Compound  Case  Theory  Remark  Result
heavily niobium-doped ZnO (P63mc, 2.78% of the zinc replaced, 1.2×10²¹ dopant atoms/cm³)  periodic array of neutral dopants, at the undoped r2SCAN lattice, site symmetry m, no spin-orbit coupling  HSE06 on r2SCAN geometries  not checked against measurements; another form is close in energy, and other methods may prefer it  mean energy of the majority-spin Nb d level in the conduction band (above the valence band edge) 3.12 eV; bottom of the majority-spin Nb d level in the conduction band (above the valence band edge) 3.06 eV; top of the majority-spin Nb d level in the conduction band (above the valence band edge) 3.20 eV; filling of the majority-spin Nb d level in the conduction band 100 %; share on Nb of the majority-spin Nb d level in the conduction band 79 %
monoclinic HfO$_{2}$  C in an interstitial position, charge -1, spin 1/2, about C1 symmetry, nucleus: O with 4 Hf at 2.15 to 2.27 Å, 2.68 Å from the atom with the most spin  HSE06  this charge is never the stable one  p-projected spin magnetization within the atom's PAW sphere 0.032 electrons
an isolated pair of neutral Na and Lu atoms  lowest electronic state found, relative to the separate atoms  scalar-relativistic PBE0  not checked against measurements  interatomic potential energy U(r) at r = 1.2 Å 41.71 eV; interatomic potential energy U(r) at r = 1.3 Å 28.78 eV; interatomic potential energy U(r) at r = 1.4 Å 20.01 eV; interatomic potential energy U(r) at r = 1.5 Å 14.01 eV; interatomic potential energy U(r) at r = 1.6 Å 9.876 eV; interatomic potential energy U(r) at r = 1.8 Å 5.183 eV
rutile TiO$_{2}$ with 2 Ti replaced by Gd and 1 oxygen vacancy in a supercell of 12 formula units  lowest-energy configuration found, relaxed to zero stress, space group P1, ideal rutile axes with a ≤ b, single domain at 0 K and constant strain  LDA  the same calculation in r2SCAN+rVV10 missed its lab check; the rutile cell is partly reconstructed; the rutile cell can't hold a distortion that may lower it; the cell is polar, so this may be a frozen ferroelectric's response; undoped rutile TiO2 comes out much too soft  min. principal dielectric constant (static) 19.9; principal static dielectric constant ε$_{2}$ (ε$_{1}$ ≤ ε$_{2}$ ≤ ε$_{3}$) 41.4; static dielectric constant κ along the highest-permittivity principal axis 115
gaseous SiBr(OMe)2  name: bromodimethoxosilicon  ωB97X-D3(BJ)  -  Hirshfeld charge on Si 0.38 e; Hirshfeld charge on Br -0.13 e; q$_{Hirshfeld}$ per OCH₃ ligand -0.13 e; Hirshfeld ρ$_{s}$(Si) 0.66; Hirshfeld ρ$_{s}$(Br) 0.15; Hirshfeld spin on each OCH3 ligand 0.1
gas-phase reaction CH3CH2CH2CH2CH3 → CH3CH2CH2 + C2H5  -  a collision-limit estimate on ωB97M(2)//PBE0-D3(BJ) with Lindemann falloff  not checked against measurements  log10 of the upper-bound first-order rate constant (s⁻¹) at 300 °C under 100 Pa of N$_{2}$ -13.1
AlN  Na dopant on an Al site, lowest-energy configuration for each charge state  DD-r2SCAN  not checked against measurements  acceptor ionization energy (-1/0) 1.92 eV; linear pressure coefficient of ε(0/-1) − E$_{VBM}$ 0 meV/GPa; shift per unit pressure of the (0/-1) trap depth measured from the conduction band edge, E$_{C}$ − E$_{T}$ 43 meV/GPa
amorphous InGaZnO4 of low density (5.53 g/cm³)  Ga atom (bonded to 4 O; 3.50 Å from the defect) at an O vacancy holding one H (charge +1; as H on metal; the missing O was bonded to 1 In, 1 Ga and 2 Zn; nearest metals Ga at 1.9 Å, Zn at 2.0 Å, In at 2.3 Å, Zn at 2.6 Å and Ga at 3.5 Å)  LAK on r2SCAN geometries  such values missed their lab check; a learned potential made the glass  C_Q(⁷¹Ga) 12.4 MHz